Calculated properties

When the reaction H2O* → OH* + H* on Rh(211) is calculated with RPBE//rev-vdW-DF2, the activation barrier relative to the adsorbed reactant is 0.86 eV and the E_a,app (from the gas-phase reactant) is 0.63 eV.
When *CH₃NH₂ → *CH₃NH + *H on RuAl(100) (Al-terminated) is calculated with rev-vdW-DF2 (remark: this method missed its lab check; the program warned about an electronic state), the activation barrier relative to the adsorbed reactant is 0.99 eV.
When cyclo[CCHCHCHCH]* → CHCHCHCHC* on Mo(321) is calculated with optB88-vdW//rev-vdW-DF2 (remark: the same calculation in rev-vdW-DF2 missed its lab check; the barrier may be far too high, as the path may not begin at the reactant's lowest pose), the activation barrier relative to the adsorbed reactant is 1.24 eV.
We ran rev-vdW-DF2 on the reaction SiH2Br* → SiH2* + Br* on Si-terminated TaSi2(10-12) (remark: this method missed its lab check) and found that its activation barrier relative to the adsorbed reactant is 0.16 eV.
When the elementary step CHOH* + * → HCO* + H* on Ir(211) is calculated with RPBE//rev-vdW-DF2, the activation barrier relative to the adsorbed reactant is 0.71 eV.
We ran optB88-vdW//rev-vdW-DF2 on *CH₃NH₂ → *CH₂NH₂ + *H on Mo₃Si(110) (Si-terminated) (remark: the same calculation in rev-vdW-DF2 missed its lab check) and found that its activation barrier relative to the adsorbed reactant is 1.55 eV and its E_a,app (from the gas-phase reactant) is 0.25 eV.
When the reaction SiCl2OC(CH3)(CHC(CH3)(O))* → acac* + SiCl2* on Ni/Si-terminated NiSi(010) (axes b < a < c) (acac: acetylacetonate) is calculated with rev-vdW-DF2 (remark: this method missed its lab check; the barrier may be too low, as DFT didn't follow the whole path), the activation barrier relative to the adsorbed reactant is 0.29 eV.
We ran optB88-vdW//rev-vdW-DF2 on decomposition of adsorbed CH₃C(C)CC(CH)CH₃ to adsorbed CH₃C(C)CCCH₃ and adsorbed CH on the Ru(101̄1) surface (remark: the same calculation in rev-vdW-DF2 missed its lab check) and found that its activation barrier relative to the adsorbed reactant is 0.68 eV.
We ran rev-vdW-DF2 on the elementary step CHOH* + * → HCO* + H* on Ni(111) (remark: this method missed its lab check) and found that its activation barrier relative to the adsorbed reactant is 0.73 eV.
We ran r2SCAN+rVV10//rev-vdW-DF2 on the reaction CH3CHCH* → CH2CHCH* + H* on Al-terminated θ-CuAl2(001) (remark: the same calculation in rev-vdW-DF2 missed its lab check) and found that its activation barrier relative to the adsorbed reactant is 1.28 eV.
We ran RPBE//rev-vdW-DF2 on the reaction Ti(NH)Br2* → Ti(NH)Br* + Br* on N/Ti-terminated TiN(100) and found that its activation barrier relative to the adsorbed reactant is 1.01 eV.
We ran RPBE//rev-vdW-DF2 on the reaction CH3C* → CH3* + C* on Si-terminated tetragonal MoSi2(112) and found that its activation barrier relative to the adsorbed reactant is 2.37 eV.
We ran optB88-vdW//rev-vdW-DF2 on *CH₃C(CH₂)NH₂ → *CH₂C(CH₂)NH₂ + *H on CoSi₂(111) (Si-terminated) (remark: the same calculation in rev-vdW-DF2 missed its lab check) and found that its activation barrier relative to the adsorbed reactant is 0.84 eV and its E_a,app (from the gas-phase reactant) is -0.32 eV.
When decomposition of surface-bound NH₃ to NH₂* and H* on Ru/Si-terminated CsCl-type RuSi (110) is calculated with r2SCAN+rVV10//rev-vdW-DF2 (remark: the same calculation in rev-vdW-DF2 missed its lab check), the activation barrier relative to the adsorbed reactant is 1.62 eV and the E_a,app (from the gas-phase reactant) is 0.52 eV.
We ran rev-vdW-DF2 on OSiO* → SiO* + O* on Al/Rh-terminated RhAl(110) (remark: this method missed its lab check) and found that its activation barrier relative to the adsorbed reactant is 0.91 eV.
We ran rev-vdW-DF2 on the reaction Al(C2H5)3Cl* → Al(C2H5)3* + Cl* on Al/Sc-terminated Al3Sc(111) (remark: this method missed its lab check; the barrier may be too low, as DFT didn't follow the whole path) and found that its activation barrier relative to the adsorbed reactant is 0.15 eV.